crystal & space group & system & method & remark & result \\
\hline
cyclo[C(CHCH2)CCHCHCH] adsorbed on Al-terminated NiAl(100) & - & - & optB88-vdW//rev-vdW-DF2 & the same calculation in rev-vdW-DF2 missed its lab check & formation energy (against CH4(g) and H2(g)) 5.75 eV \\
Al$_3$Nb (niobium trialuminide) & No. 139 & Nb-site vacancy neighboring a N interstitial, Strukturbericht D0_22 & r2SCAN & not checked against measurements & formation energy relative to that of N's most stable site (extreme Al-rich limit, where a native defect costs no energy) 0.00 eV; formation energy relative to that of N's most stable site (extreme Nb-rich limit, where a native defect costs no energy) 1.97 eV; formation energy relative to that of N's most stable site (chemical potentials midway between their two extremes) 0.33 eV \\
HfN & Fm-3m & V migration by the vacancy mechanism, on Hf's site, paired with a vacancy of Hf, rich limits set by the pure elements or spontaneous vacancies, ignoring other compounds & optB86b-vdW on r2SCAN geometries & the same calculation in r2SCAN missed its lab check; diffusion in real samples may be far faster & activation energy of diffusion with equilibrium vacancies (Hf-rich) 5.31 eV; activation energy of diffusion with equilibrium vacancies (N-rich) 3.65 eV \\
amorphous SiO2 with 4.1 OH per nm² & - & reaction O-H* + O-VO(OiPr)2* → (O)2VO(OiPr)* + iPrOH (later ligand exchange; following O-H* + VO(OiPr)3 → O-VO(OiPr)2* + iPrOH; the grafted V is bonded to one O of the surface), 1.45 nm² cell & ωB97M-V//r2SCAN+rVV10 & r2SCAN+rVV10 missed its lab check on barriers; one patch of a glass that a learned potential made & activation barrier 0.87 eV; reverse barrier (from the adsorbed products) 0.36 eV; overall barrier (largest rise from any state to a later one, desorption included) 1.14 eV \\
transfer of the cyclic CCHCHCHCHCH ligand from adsorbed W(cyclo[CCHCHCHCHCH])(C$_6$H$_6$) to the W(110) surface, giving W(C$_6$H$_6$)* and cyclo[CCHCHCHCHCH]* & - & - & RPBE//rev-vdW-DF2 & this method puts whole depositions too far uphill; an adsorbate's ring lies on the surface, and has nearly left its metal & reaction energy (each species adsorbed separately) 0.33 eV \\
argutite (germanium(IV) oxide) & - & Os-on-Ge substitution, charge 0, spin 1, about D2h symmetry, nucleus: O with 3 Ge at 1.88 to 1.91 Å, 3.93 Å from the atom with the most spin, mean of 8 alike & r2SCAN on HSE06 geometries & - & quadrupole coupling eQVzz/h of ¹⁷O 7.82 MHz; net spin on the atom (in its Voronoi cell) 0.003 electrons \\
O outdiffusion at Ru(10-15) (stepped surface) & - & O coverage 14.8 atoms/nm² (15 per cell), most weakly bound atom moving from its most stable subsurface site (depth ≤ 2.15 Å) to its most stable surface site, the rest staying adsorbed & BEEF-vdW on rescaled rev-vdW-DF2 geometries & not checked against measurements; the highest saddle may be that of a move along the surface & overall barrier (without zero-point energy) 0.64 eV \\
cubic ZnS (F-43m) doped with Ga on 6.25% of the Zn sites (1.6×10²¹ cm⁻³) & - & periodically doped with neutral impurities, r2SCAN cell parameters from before doping, excluding SOC & TASK on r2SCAN geometries & not checked against measurements & band velocity relative to the undoped band's (corrected for the array's band folding, conduction band, at the level that one electron per dopant would reach) 0.93; spectral weight kept by the unfolded band (conduction band, at the level that one electron per dopant would reach) 79 %; share of the band on Ga (conduction band, at the level that one electron per dopant would reach) 2.1 %; share of the band on the replaced atom before doping (conduction band, at the level that one electron per dopant would reach) 3.0 % \\
Mg/W co-substituted Pca2₁ Hf$_{0.5}$Zr$_{0.5}$O$_2$ (Mg on 6.25% of cation sites, W on 6.25% of cation sites) & - & zero stress, one Hf$_{14}$Zr$_{14}$Mg$_2$W$_2$O$_{64}$ SQS supercell, coherent switching, oxygen moving across the cation planes, Pbcm pathway & PBEsol & the same calculation in r2SCAN+rVV10 missed its lab check; real films switch at far lower fields & intrinsic coercive field from the path's steepest slope (forward) 16.5 MV/cm; intrinsic coercive field from the path's steepest slope (backward) 15.6 MV/cm \\
gas-phase ion-pair formation e⁻ + Sn(iPr)(NMe2) → Sn(NMe2)⁺ + iPr⁻ + e⁻ & - & - & CCSD(T)//ωB97X-D3(BJ) & not checked against measurements & thermochemical threshold energy at 0 K 8.68 eV \\
amorphous In-Ga-Zn-O (In:Ga:Zn = 1:2:1) & - & O atom (bonded to 1 In, 1 Ga and 1 Zn; 2.67 Å from the defect) at an O vacancy holding two H (charge +2; as one H on metal and a hydroxyl; the missing O was bonded to 2 Ga and 1 Zn; nearest metals Ga at 1.7 Å, Zn at 2.1 Å, Ga at 2.9 Å, Ga at 3.1 Å and Zn at 3.3 Å) & r2SCAN & not checked against measurements; a learned potential made the glass; includes a lasting rearrangement of the glass; without the cell's charged background, about 0.2 eV higher per unit of positive charge; with the core hole its sign may differ & initial-state O 1s binding-energy shift (relative to its element's mean in the defect-free film) 0.07 eV; initial-state O 1s binding-energy shift (relative to the same atom without the defect) 0.00 eV \\
Ta$_2$AlC & No. 194 & F interstitial, p(HF) = p(H$_2$) = 1 bar, assuming no compound formation & PBEsol on rescaled r2SCAN geometries & not checked against measurements & log10 of the solubility in F atoms per host atom (100 °C) -12.5; log10 of the solubility in F atoms per host atom (400 °C) -9.1; log10 of the solubility in F atoms per host atom (800 °C) -7.3 \\
Cl at the coincidence boundary between Cu (111) and W (110) & - & most stable site, 1 solute atom per 1.11 nm² of interface area, commensurate at 10:8 surface cells, rotation 5.3°, ε(W) = -0.3% and -2.3% & r2SCAN & an idealized interface, with no sites tried inside the W & shortest Cl-Cu distance from the solute 2.42 Å; shortest Cl-W distance from the solute 2.47 Å; Bader charge of the Cl solute -0.68 e; Voronoi volume of the Cl solute 13.2 Å³ \\
zinc blende gallium monophosphide & - & N-on-P substitution neighboring a Cd-on-Ga substitution, charge -1, C3v symmetry, local vibrational mode: the highest of 2, 2-fold degenerate & r2SCAN & - & harmonic wavenumber 545 cm-1; harmonic wavenumber (64-site cell, one k-point) 549 cm-1; harmonic wavenumber (¹⁵N in place of ¹⁴N at the defect's N) 528 cm-1 \\
non-crystalline Ga$_2$O$_3$ & - & Ga atom (bonded to 5 O; 3.96 Å from the defect) at an O vacancy (charge 0; the missing O was bonded to 3 Ga; nearest metals Ga at 1.7 Å, Ga at 1.7 Å, Ga at 2.1 Å, Ga at 3.1 Å and Ga at 3.2 Å) & r2SCAN & not checked against measurements; a learned potential made the glass; with the core hole its sign may differ & initial-state Ga 1s binding-energy shift (relative to its element's mean in the defect-free film) -0.11 eV; initial-state Ga 1s binding-energy shift (relative to the same atom without the defect) -0.14 eV \\
reaction Al(CH3)2(Cp)* → Al(CH3)2* + (Cp)* on Al/Cu-terminated θ-CuAl2(101) & - & - & rev-vdW-DF2 & this method missed its lab check & activation barrier from the adsorbed reactant 0.37 eV; energy of the transition state relative to the gas-phase reactant -0.87 eV \\
a-InGaZnO$_4$ terminated by OH at an areal density of 6.9 nm⁻² & - & band of the W-O stretch of OH bonded to Ga and W (mixed with the bend of OH bonded to Ga and In; one mode per cell) at the reacting site before the step O-H* + O-WF5* → (O)2WF4* + HF (earlier: WF6 binds at O-H and loses F as HF), cell area 1.2 nm² & PBEsol & such values missed their lab check in r2SCAN+rVV10; one small patch, and a learned potential made the glass & harmonic wavenumber 481 cm-1 \\
amorphous In-Ga-Zn-O (In:Ga:Zn = 3:2:1) & - & O atom (bonded to 4 In; 2.56 Å from the defect) at an O vacancy holding one H (charge +1; as H on metal; the missing O was bonded to 4 In; nearest metals In at 2.0 Å, In at 2.2 Å, In at 2.2 Å, In at 2.3 Å and Ga at 3.3 Å) & r2SCAN & not checked against measurements; a learned potential made the glass; without the cell's charged background, about 0.2 eV higher per unit of positive charge; with the core hole its sign may differ & initial-state O 1s binding-energy shift (relative to its element's mean in the defect-free film) 0.01 eV; initial-state O 1s binding-energy shift (relative to the same atom without the defect) 0.43 eV \\
MgO & Fm-3m & Al on Mg's site next to a vacancy of Mg, in its lowest form at each charge & HSE06 & not checked against measurements & change in formation energy at a hydrostatic volume change of -1.5% (charge -1, Fermi level at the valence band top) -39 meV; change in formation energy at a hydrostatic volume change of +1.5% (charge -1, Fermi level at the valence band top) 32 meV; change in formation energy at -2% biaxial strain in the (001) plane in the most favourable orientation (charge -1, Fermi level at the valence band top) -183 meV; change in formation energy at +2% biaxial strain in the (001) plane in the most favourable orientation (charge -1, Fermi level at the valence band top) -16 meV; change in formation energy at -1% strain under uniaxial stress along [110] in the most favourable orientation (charge -1, Fermi level at the valence band top) -71 meV; change in formation energy at +1% strain under uniaxial stress along [110] in the most favourable orientation (charge -1, Fermi level at the valence band top) -44 meV \\
CH3CHOH adsorbed on Ir(111) precovered with 2.9 PF3 per nm² & - & 1.03 nm² cell & rev-vdW-DF2 & this method missed its lab check on clean surfaces & formation energy (against CH4(g), H2O(g) and H2(g)) 1.06 eV; change in adsorption energy from the clean surface (positive if weaker) -0.08 eV \\
2H-aluminium nitride & - & nitrogen–aluminum divacancy, spin state with total moment 1 μB for defect charge -1 and 0 μB for defect charge -2 & r2SCAN & this method missed its lab check & transition level above valence band (-1/-2) 2.03 eV; transition level below conduction band (-1/-2) 2.87 eV \\
amorphous indium-zinc oxide (1:3 In:Zn) & - & O atom (neighbours Zn at 1.92 Å (which has 4 O), Zn at 1.93 Å (4 O), Zn at 1.96 Å (3 O), Zn at 1.97 Å (4 O); 2.51 Å from the defect) at an O vacancy holding two H (charge 0; as two H on metals; the missing O was bonded to 1 In and 3 Zn; nearest metals In at 2.0 Å, Zn at 2.1 Å, Zn at 2.1 Å, Zn at 2.3 Å and In at 3.3 Å) & LAK on r2SCAN geometries & such values missed their lab check; a learned potential made the glass & quadrupole coupling C_Q of ¹⁷O -1.03 MHz; field-gradient asymmetry η 0.51 \\
dissociation of adsorbed CH$_3$CH$_2$OH into adsorbed CH$_3$CHOH and H on O-precovered Mo(110) (10.7 O atoms per nm²) & - & surface cell area 1.12 nm² & harmonic transition-state theory on RPBE//rev-vdW-DF2 & the layer has a lower arrangement that the search missed; any barrier to entering the layer is left out & log10 of the reaction probability per collision from the gas (300 °C, if the layer doesn't block it) -16.2 \\
P63mc GaN containing 2.7×10²¹ cm⁻³ of Cl_N substitutional defects (6.25% of N sites) & - & periodically doped with neutral impurities, r2SCAN cell parameters from before doping, excluding SOC & TASK on r2SCAN geometries & not checked against measurements; the structure may be peculiar to so small a cell; the conduction band edge is ill-defined & shift on doping of the lowest level into which the conduction band edge splits -1.318 eV; spectral weight of the lowest level into which the conduction band edge splits 35 %; shift on doping of the second-lowest level into which the conduction band edge splits 0.503 eV; spectral weight of the second-lowest level into which the conduction band edge splits 60 % \\
gaseous WCl3 & - & name: tungsten trichloride & binary-encounter-Bethe (BEB) theory on G0W0 levels//ωB97X-D3(BJ) & not checked against measurements & electron-impact ionization rate coefficient (Maxwellian electrons, kT = 2 eV) 4.8e-16 m³/s; electron-impact ionization rate coefficient (Maxwellian electrons, kT = 3 eV) 3.7e-15 m³/s; electron-impact ionization rate coefficient (Maxwellian electrons, kT = 5 eV) 2.4e-14 m³/s; electron-impact ionization rate coefficient (Maxwellian electrons, kT = 10 eV) 1.2e-13 m³/s \\
wurtzite Al$_{0.67}$Sc$_{0.33}$N co-doped with Zn on 8.33% of cation sites and O on 8.33% of anion sites & - & stress-free, one Al$_{28}$Sc$_{16}$Zn$_4$N$_{44}$O$_4$ SQS, homogeneous ferroelectric reversal along the path through the layered-hexagonal nonpolar reference & PBEsol & - & spontaneous polarization (half the charge switched along c) 98.3 μC/cm² \\
O-vacancy defect near the HfO$_2$(100) (orthorhombic)/SiO$_2$ (amorphous) interface & - & d = 2.1 Å from interface 2 into a-SiO$_2$, local coordination 2 × Si & HISS & one site in one model; a metastable level in HSE06; the same calculation in HSE06 missed its lab check & transition level above valence band of orthorhombic HfO2 (+1/0) 1.13 eV \\
Sn-O bond-breaking step in wet etching of SnO$_2$ (modeled by the Sn(OH)$_3$-OSn(OH)$_3$ cluster) by liquid water & - & +6 explicit H2O, pure H2O, hydrolysis & ωB97M-V/SMD//B3LYP-D4 & this method missed its lab check; includes the metal's uptake of water; the metal may hold too few waters; forms with a further bridge, which can be much lower, were left out & Gibbs energy of the transition state relative to the separated reactants (Sn-O breaks, 25 °C) -62.8 kJ/mol; Gibbs energy of the product complex relative to the separated reactants (25 °C) -95.2 kJ/mol \\
amorphous In-Ga-Zn-O (In:Ga:Zn = 1:1:2) & - & random O atom, pristine & LAK with a full core hole on r2SCAN geometries & such values missed their lab check; a learned potential made the glass & onset of the O K-edge absorption (where the cross-section reaches 0.25 Mb, with 1 eV broadening, calibrated to ZnO's measured peak, mean over 64 sites) 532.00 eV; onset of the O K-edge absorption (where the cross-section reaches 0.25 Mb, with 1 eV broadening, calibrated to ZnO's measured peak, lowest of 64 sites) 530.72 eV; onset of the O K-edge absorption (where the cross-section reaches 0.25 Mb, with 1 eV broadening, calibrated to ZnO's measured peak, highest of 64 sites) 532.99 eV; scatter (1σ) of the onset of the O K-edge absorption (over 64 sites) 0.49 eV; onset of the O K-edge absorption (where the cross-section reaches 0.25 Mb, with 1 eV broadening, calibrated to ZnO's measured peak, mean over the 5 sites where it's bonded to 2 Ga and 1 Zn) 532.57 eV \\
amorphous In-Ga-Zn-O (In:Ga:Zn = 2:3:1) & - & O atom (bonded to 1 In, 2 Ga and 1 Zn; to 1 In and 3 Ga without the defect; 2.59 Å from the defect) at an O vacancy with one H 3.9 Å away (charge -1; as H on metal; the missing O was bonded to 1 In, 2 Ga and 1 Zn; the metals nearest to the vacant site are Zn at 1.5 Å, Ga at 1.8 Å, Ga at 2.1 Å, Zn at 2.6 Å and In at 3.6 Å) & r2SCAN & such values missed their lab check; a learned potential made the glass; metals trap two of the electrons, and in HSE06 such forms are almost never as stable as charge +1; the sign means little, as η is near 1 & quadrupole coupling C_Q of ¹⁷O 4.39 MHz; field-gradient asymmetry η 0.93 \\
wurtzite AlN with 4.17% B and 4.17% La on the cation sublattice & - & zero external stress, single Al$_{44}$B$_2$La$_2$N$_{48}$ SQS cell, lowest-lying free (unconstrained) switching path found, 48-f.u. cell & HSE06 on r2SCAN+rVV10 geometries & not checked against measurements & switching barrier 69.2 meV per formula unit \\
Pca2₁ ZrO$_2$ with 3.12% Sc on cation sites and 1.56% H on anion sites & - & zero external stress, single Zr$_{31}$ScO$_{63}$H SQS cell, lowest-lying free (unconstrained) switching path found, 32-f.u. cell & r2SCAN+rVV10 & - & volume per cation site (at the transition state) 33.90 Å³; calculated band gap (at the transition state) 4.55 eV \\